Computed values

Cu(111) (clean surface), surface Cu atom (bonded to 9 Cu, and to Ta of the adsorbate; 0.1 Å below the adsorbate-free surface's top heavy atom) beside intact adsorbed TaCl5, adsorbed at a surface density of 1.14 × 10¹⁴ per cm²
functional: RPBE ΔSCF on r²SCAN+rVV10 geometries
remark: its lab check passed, but had no case like this
Cu 2p3/2 core-level binding energy relative to E<sub>F</sub> (calibrated against one experimental peak): 933.18 eV
Cu 2p3/2 core-level shift with respect to the substrate line: 0.37 eV